First-principles data

Co₄InSc₅ [P4/mmm] by vdW-DF-cx (remark: doubtful) -> net magnetic moment 0.12 μB/atom
RhTeV [F4̄3m] by DFT (LDA) -> net magnetic moment 0.67 μB/atom
S₂V [Pa3̄], spins parallel by DFT-PBEsol -> net magnetic moment 1.00 μB/atom
CoFeBi2O8 [Cmmm] by DFT-HSE06 (remark: doubtful: the run may have ended in a false, metastable or unconverged electronic or spin state) -> net magnetic moment 0.41 μB/atom
Mn₂PdSc₃ [P4/mmm] by PBEsol+SOC -> net magnetic moment 0.56 μB/atom
Fe3Co2 [P-3m1] by DFT (LDA) -> net magnetic moment 2.26 μB/atom
Fe2AgSe2 [I4/mmm] by DFT-HSE06 -> net magnetic moment 1.23 μB/atom
Al₃CuPr [I4mm] by PBEsol+SOC -> net magnetic moment 0.41 μB/atom
scheelite AsErO₄ by DFT-PBEsol -> net magnetic moment 0.50 μB/atom
BaO₆RhS [P312], +2.25% shear strain between [0001] and [11-20] by DFT-PBEsol -> net magnetic moment 0.11 μB/atom
Mn₃Si [Pm3̄n], spins ferromagnetic by DFT (LDA) -> net magnetic moment 0.33 μB/atom
wolframite-type MoNiO₄ by DFT-r2SCAN -> net magnetic moment 0.33 μB/atom
Ga₂MnO₈Sb [Cmmm], at 15 GPa by DFT-r2SCAN -> net magnetic moment 0.17 μB/atom
Ni₅O₈ [F4̄3m] by MVS -> net magnetic moment 0.00 μB/atom
OVZr₃ [Cmcm], spins ferromagnetic by DFT-r2SCAN -> net magnetic moment 0.45 μB/atom
Sn₃U [Pm3̄m] by DFT-r2SCAN (remark: not the ground state; doubtful) -> net magnetic moment 0.62 μB/atom